First-principles data

r²SCAN+rVV10 and r²SCAN predicts that Sr2P7I (P213) has a maximum TSM electromechanical coupling k² of 2.8 %, a highest e31,f under substrate clamping of 0.25 C m⁻² and a maximum energy harvesting figure of merit of 0.6 GPa.

r²SCAN+rVV10 and r²SCAN gives SrLaSbTe (R3m) (remark: signs depend on the cell's orientation) a piezoelectric coefficient d15 of -2.3 pC/N, a piezoelectric coefficient d22 of 0.8 pC/N, a piezoelectric coefficient d31 of -0.3 pC/N and a piezoelectric coefficient d33 of 0.8 pC/N.

r2SCAN predicts that Sc3RhGaAl2Ge2 (Amm2) has a temperature coefficient of resistance (TCR) at 300 K of 0.38 % per K, a resistivity ρ at T = 77 K of 5.3 μΩ cm, a 8 nm wire resistivity at 300 K along the best of three axes of 60 μΩ cm, a current-weighted electron mean free path at 300 K of 7.9 nm, a Drude momentum relaxation time at 300 K of 15 fs and a Wiedemann–Franz estimate of κe at T = 300 K of 17 W/m·K.

r²SCAN with spin–orbit coupling gives hole transport in ordered Mg0.25Zn0.75S (I-42m) a Seebeck coefficient S at T = 600 K and doping concentration 1e+18 cm⁻³ of 710 uV/K, a Seebeck coefficient S at T = 600 K and doping concentration 1e+19 cm⁻³ of 512 uV/K, a Seebeck coefficient S at T = 600 K and doping concentration 1e+20 cm⁻³ of 316 uV/K and a Seebeck coefficient S at T = 600 K and doping concentration 1e+21 cm⁻³ of 139 uV/K.